Zn2SSe [P3m1] / LAK / electron effective mass: 0.19 electron masses
YSiGeNbS8 [I-4m2] / DFT (LDA) / hole mass (harmonic mean over directions): 1.036 m_e / shear modulus (Hill average): 35.67 GPa / Young's modulus (Hill average): 94.36 GPa / elastic constant C11: 150.8 GPa / elastic constant C12: 31.39 GPa